First-principles data

* Na₂KP(010) slab (#59), d_slab = 9.6 Å: DFT (PBEsol) ionization energy 2.64 eV
* PtTi₂ (#139): HSE06 hybrid DFT density of states within about 0.2 eV of the Fermi level 0.429 states/eV per atom, mean Fermi velocity 6.546 10⁵ m/s
* AlLa₄SbSeS (#2): DFT (PBEsol) density of states within about 0.4 eV of the Fermi level 0.613 states/eV per atom, energy of mixing from La4AlSbSe2 and La4AlSbS2 in the P2/m structure 4.751 meV/atom
* FeCuCa₂O₃S, thin film exposing the (100) face, ≈8 Å thick, Fe → Co substitution at the outermost Fe sites: optPBE-vdW work function 4.31 eV
* CuC₄N₂H₄Cl₂ (#12), isolated sheet, 3L: DFT-LDA electron affinity 5.36 eV
* Pd6Ge2As (P31m): HISS density of states within about 0.4 eV of the Fermi level 0.182 states/eV per atom
* inverse perovskite SnSr₃O, F(O) defect, 1 out of 7: r2SCAN meta-GGA lattice constant a 5.157 Å, mean distance from the doped site to its 6 nearest neighbours 2.677 Å, change in volume per atom 0.587 %
* GaBaP₂O₈ (#147), Sb(P) defect, 1 out of 6: r2SCAN meta-GGA substitution energy 5.49 eV
* La2O (P4/mmm), (110) surface, 10.2 Å film: DFT (PBEsol) surface energy 0.80 J/m2
* MnScLi₂S₄ (#10), Li(Mn)⁰ defect, pure-element reservoirs, 32-atom supercell: r2SCAN meta-GGA defect formation energy 0.16 eV
* Ti2Si3 (Fmmm): HSE06 hybrid DFT density of states within about 0.4 eV of the Fermi level 0.248 states/eV per atom
* sodium aurate (NaAuO₂) (#11), K(Na) defect, 1 out of 8: rev-vdW-DF2 (remark: doubtful: it includes the strain energy of another functional's geometry) substitution energy -0.05 eV
* Ga₃Zn₆Sr₂(101̄0) slab (#189), d_slab = 13.3 Å: HSE06 hybrid DFT density of states within about 0.2 eV of the Fermi level 0.351 states/eV per atom
* Ga₂PdSr(112̄0) slab (#166), d_slab = 4.3 Å: r2SCAN meta-GGA mean distance to the nearest neighbour 2.713 Å, distance between the film's outermost nuclei 2.228 Å, shortest distance between two atoms 2.542 Å
* Sb2SeTe2 (P-1), sheet, 1 layer: MS1 electron affinity 4.43 eV
* Sn₂NiBa (#166): PET-OMat-S (machine-learned potential) (remark: without LO-TO splitting) top optical phonon 173 cm-1
* ZnScMg₂ (#216), Sc(Mg)⁰ defect (next to 4 Mg and 4 Zn), periodic cell with 32 atoms: DFT (PBEsol) density of states within about 0.4 eV of the Fermi level 0.487 states/eV per atom
* AlMg₂NaSe₂S₂ (#42): vdW-DF2 (remark: doubtful: it relaxed to a cell whose proportions differ from the given one's by over 8%) mean electron mass 0.23 m_e
* Rb8Na4Bi3As (Imm2): DFT (PBEsol) volume 40.6 Å³/atom
* ZnBaS₂O₈ (#147): HSE06 hybrid DFT lattice constant a 5.000 Å, lattice constant c 7.601 Å
* AuLiC₂ (#187), Ag(Au) defect, 1 out of 12: r2SCAN meta-GGA computed widest gap near the Fermi level 1.543 eV, computed gap between filled and empty levels 1.543 eV
* PbPdF₆(112̄0) slab (#166), d_slab = 7.3 Å: HSE06 hybrid DFT computed band gap 3.64 eV
* Hf₃Co₂Ge₄ (#12), Si(Ge) defect (3-fold site), 1 out of 16: PBEsol+DMFT largest lasting moment of a d shell in the paramagnet 0.289 μB, largest instantaneous moment of a d shell 1.394 μB
* Hf2CS (R3m), N substituting for S, 25% N: OFR2 density of states within about 0.4 eV of the Fermi level 0.216 states/eV per atom
* α-trisilicon tetranitride (#159), Re(Si) defect (site 1 of 2), 1 out of 12: DFT (PBEsol) substitution energy 5.79 eV
* IrMgRbCl₆(112̄0) slab (#149), d_slab = 6.3 Å: HSEsol+SOC electron affinity 4.86 eV
* Y₄CSeS (#74): SCAN density of states within about 0.4 eV of the Fermi level 0.498 states/eV per atom
* Mo₃Nb₂Ti(010) slab (#38), d_slab = 9.1 Å: AM05 density of states within about 0.2 eV of the Fermi level 1.043 states/eV per atom
* CsRbIrClBr5 (Imm2): DFT-LDA (remark: doubtful: the smearing may have much effect on the result) largest spin moment on one atom 0.000 μB
* Rh₂W (#141): DFT-LDA (remark: doubtful: it includes the strain energy of another functional's geometry) energy of formation -0.19 eV/atom
* Ni₂Sr₂As₂N(010) slab (#12), d_slab = 7.9 Å: DFT (PBEsol) surface energy 1.06 J/m2
* GaLa₃O (#123), Hᵢ⁰ defect, periodic cell with 25 atoms: r2SCAN meta-GGA largest shift of a host atom 0.113 Å